DFT results

crystal & space group & case & theory & remark & result \\
\hline
reaction Ru(EtCp)2* → Ru(EtCp)* + (EtCp)* on Ru(0001) precovered with 3.8 CO per nm² & - & slab area 1.59 × 10⁻¹⁴ cm² per cell & rev-vdW-DF2 & this method missed its lab check on clean surfaces' barriers; the clean surface's value is doubtful; the saddle is mainly another motion than the bond's breaking & transition-state destabilization relative to the clean surface, both energies referenced to the gas (positive = less stable) -0.71 eV \\
clean InP(111)A-2×2 & - & reaction Zn(CH3)2(g) → ZnCH3* + CH3* (dissociative adsorption; ZnCH3 goes to the P atom and CH3 to the In atom) at two bonded surface atoms (bare In and bare P), 1.80 nm² cell & HSE06-D3(BJ)//r2SCAN+rVV10 & r2SCAN+rVV10 missed its lab check on barriers & energy barrier measured from the adsorbed state 0.06 eV; energy of the transition state above the separated reactants -0.59 eV; ΔE‡_rev 1.44 eV; energetic span of the reaction path (largest rise from any state to a later one) 0.06 eV \\
BP (F-43m) with Te on 6.25% of the P sites (2.7×10²¹ cm⁻³) & - & periodic array of neutral dopants, at the undoped r2SCAN lattice, no spin-orbit coupling & LAK on r2SCAN geometries & not checked against measurements & Fermi energy E$_F$ above the conduction-band minimum (CBM) 0.466 eV \\
a shorted capacitor of wurtzite AlN (0001) between Al(111) electrodes & - & 8 cation planes thick, fcc Al strained to fit the film, abrupt single-domain model, polarized from bottom to top, with one N vacancy in the outermost layer at the top interface, one per 58 Å², neutral cell, planes counted from the interface that the polarization points away from & r2SCAN+rVV10 & not checked against measurements; an electrode reconstructed & layer-projected DOS at the Fermi energy, cation layer 1 0.0035 per eV per cation; layer-projected DOS at the Fermi energy, cation layer 2 0.00033 per eV per cation; layer-projected DOS at the Fermi energy, cation layer 3 3.4e-05 per eV per cation; layer-projected DOS at the Fermi energy, cation layer 4 1.5e-05 per eV per cation; layer-projected DOS at the Fermi energy, cation layer 5 7.9e-05 per eV per cation; layer-projected DOS at the Fermi energy, cation layer 6 0.00085 per eV per cation \\
reaction Cu(Me-amd)* → Cu* + Me-amd* on Al-terminated θ-CuAl2(001) precovered with 16.4 H per nm² & - & 1.46 nm² cell, Me-amd: N,N'-dimethylacetamidinate & harmonic transition-state theory on rev-vdW-DF2 & this method missed its lab check on clean surfaces' barriers; the surface itself rearranges; the layer rearranges into a higher form than its reference, and a lower one may exist; an adsorbed state may be short-lived; it may split as it lands; the saddle has no imaginary mode on a rigid slab; the search may have missed a lower arrangement of the layer; may include a further rebuilding of the surface; may be too fast, as any rise to the separated fragments isn't counted & log10(k$_1$/s⁻¹), forward step, T = 200 °C 9.7; log10(k$_1$/s⁻¹), forward step, T = 300 °C 10.3; log10(k$_1$/s⁻¹), forward step, T = 400 °C 10.7 \\
gas-phase proton-transfer reaction SiH$_2$I$_2$ + CH$_3$CH(CH$_3$)OH → SiH$_2$IOCH(CH$_3$)$_2$ + HI & - & - & ωB97M-V//ωB97X-D3(BJ) & - & Δ$_r$H(298 K) -32.5 kJ/mol; ΔG$_{rxn}$ (100 °C, 1 bar) -23.3 kJ/mol; ΔG$_{rxn}$ (200 °C, 1 bar) -20.3 kJ/mol; ΔG$_{rxn}$ (300 °C, 1 bar) -17.3 kJ/mol; ΔG$_{rxn}$ (400 °C, 1 bar) -14.3 kJ/mol \\
wurtzite AlN & P63mc & S on N's site next to Ti on Al's site, charge 0, spin 1, about C3v symmetry, nucleus: Ti with 4 N at 2.04 to 2.42 Å and 1 S at 2.35 Å, part of the defect and with the most spin & PBEsol on HSE06 geometries & transition-metal guests' couplings missed their lab check; much of the isotropic part may be the PAW potential's error; the orbital term is left out, and may be large & ⁴⁷Ti isotropic hyperfine coupling constant 21.9 MHz \\
Co(CH$_2$CHCH$_2$)(CO)$_3$* → Co(CO)$_3$* + CH$_2$CHCH$_2$* step on a mixed Co/Si-terminated CoSi(100) slab carrying 5.1 co-adsorbed I per nm² & - & slab area 1.56 × 10⁻¹⁴ cm² per cell & harmonic transition-state theory on rev-vdW-DF2 & this method missed its lab check on clean surfaces' barriers; any barrier to entering the layer is left out; may be too fast, as any rise to the separated fragments isn't counted & common logarithm of the reaction probability per surface collision from the gas phase at 300 °C, layer blocking not included -9.3 \\